Computed values

[DFT-PBEsol] Au2Bi3 (P63/mmc, no. 194): elastic constant C44 = 8.53 GPa, Poisson's ratio (Hill average) = 0.452, longitudinal speed of sound in a polycrystal = 2.684 km/s, transverse speed of sound in a polycrystal = 0.797 km/s, elastic Debye temperature = 90.42 K